First-principles data

[r²SCAN] Nb6IrSb in #200: interband contribution to ε_2 at 3 eV = 18, interband contribution to ε_2 at 5 eV = 11
[r²SCAN] MnCoP in #62: interband contribution to ε_2 at 3 eV = 13, interband contribution to ε_2 at 5 eV = 7.3
[r²SCAN] Cu5Zn2Si in I4/mmm: interband contribution to ε_2 at 3 eV = 9.4, interband contribution to ε_2 at 5 eV = 6.9
[r²SCAN] K3Hg11 in #71: interband contribution to ε_2 at 3 eV = 11, interband contribution to ε_2 at 5 eV = 2.1
[r²SCAN] HfZr12Al3 in #123: interband contribution to ε_2 at 0.5 eV = 97, interband contribution to ε_2 at 0.75 eV = 70, interband contribution to ε_2 at 1 eV = 51, interband contribution to ε_2 at 1.25 eV = 42, interband contribution to ε_2 at 1.5 eV = 30, interband contribution to ε_2 at 2 eV = 22
[r²SCAN] Mn3FeCo4 in #123: interband contribution to ε_2 at 0.5 eV = 76, interband contribution to ε_2 at 0.75 eV = 36, interband contribution to ε_2 at 1 eV = 22, interband contribution to ε_2 at 1.25 eV = 20, interband contribution to ε_2 at 1.5 eV = 20, interband contribution to ε_2 at 2 eV = 22
[r²SCAN] Zr2Rh5As in #55: interband contribution to ε_2 at 3 eV = 23, interband contribution to ε_2 at 5 eV = 14
[r²SCAN] Pd5Zn2 in C2/c: interband contribution to ε_2 at 3 eV = 11, interband contribution to ε_2 at 5 eV = 5.8
[r²SCAN] Ho2Mo2C3 in #12: interband contribution to ε_2 at 3 eV = 8.7, interband contribution to ε_2 at 5 eV = 10
[r²SCAN] Pd5CuAu4 in #123: interband contribution to ε_2 at 3 eV = 11, interband contribution to ε_2 at 5 eV = 5.1
[r²SCAN] BaAg2O3 in Pmmn: interband contribution to ε_2 at 0.5 eV = 7.6, interband contribution to ε_2 at 0.75 eV = 5.9, interband contribution to ε_2 at 1 eV = 0.59, interband contribution to ε_2 at 1.25 eV = 0.14, interband contribution to ε_2 at 1.5 eV = 1.5, interband contribution to ε_2 at 2 eV = 1.3
[r²SCAN] Gd2Co2Br in #187: interband contribution to ε_2 at 0.5 eV = 19, interband contribution to ε_2 at 0.75 eV = 11, interband contribution to ε_2 at 1 eV = 13, interband contribution to ε_2 at 1.25 eV = 12, interband contribution to ε_2 at 1.5 eV = 9.5, interband contribution to ε_2 at 2 eV = 13
[r²SCAN] Pd2Pt6Zn in #136: interband contribution to ε_2 at 3 eV = 11, interband contribution to ε_2 at 5 eV = 4.8
[r²SCAN] LaIr2Al10 in #63: interband contribution to ε_2 at 0.5 eV = 58, interband contribution to ε_2 at 0.75 eV = 46, interband contribution to ε_2 at 1 eV = 40, interband contribution to ε_2 at 1.25 eV = 36, interband contribution to ε_2 at 1.5 eV = 34, interband contribution to ε_2 at 2 eV = 33
[r²SCAN] Ti2Ru3Si in #65: interband contribution to ε_2 at 3 eV = 30, interband contribution to ε_2 at 5 eV = 15
[r²SCAN] LaYAuGa in #216: interband contribution to ε_2 at 0.5 eV = 86, interband contribution to ε_2 at 0.75 eV = 46, interband contribution to ε_2 at 1 eV = 26, interband contribution to ε_2 at 1.25 eV = 27, interband contribution to ε_2 at 1.5 eV = 24, interband contribution to ε_2 at 2 eV = 17
[r²SCAN] Pd3Bi2 in #72: interband contribution to ε_2 at 3 eV = 13, interband contribution to ε_2 at 5 eV = 6.0
[r²SCAN] LaRhHg in Cmcm: interband contribution to ε_2 at 3 eV = 16, interband contribution to ε_2 at 5 eV = 7.3
[r2SCAN+rVV10] NdSb in #123: interband contribution to ε_2 at 3 eV = 15, interband contribution to ε_2 at 5 eV = 8.4
[r²SCAN] LaAuN in #129: interband contribution to ε_2 at 3 eV = 7.3, interband contribution to ε_2 at 5 eV = 7.8
[r²SCAN] ZrIrIn in #189: interband contribution to ε_2 at 3 eV = 22, interband contribution to ε_2 at 5 eV = 13
[r²SCAN] CaZrAu2Ga2 in #187: interband contribution to ε_2 at 0.5 eV = 16, interband contribution to ε_2 at 0.75 eV = 5.5, interband contribution to ε_2 at 1 eV = 15, interband contribution to ε_2 at 1.25 eV = 21, interband contribution to ε_2 at 1.5 eV = 21, interband contribution to ε_2 at 2 eV = 19
[r2SCAN+rVV10] Ta3WTe2S6 in Imm2: interband contribution to ε_2 at 0.5 eV = 13, interband contribution to ε_2 at 0.75 eV = 8.6, interband contribution to ε_2 at 1 eV = 9.1, interband contribution to ε_2 at 1.25 eV = 7.5, interband contribution to ε_2 at 1.5 eV = 3.2, interband contribution to ε_2 at 2 eV = 3.5
[r²SCAN] IrHgIn3 in #221: interband contribution to ε_2 at 3 eV = 18, interband contribution to ε_2 at 5 eV = 6.7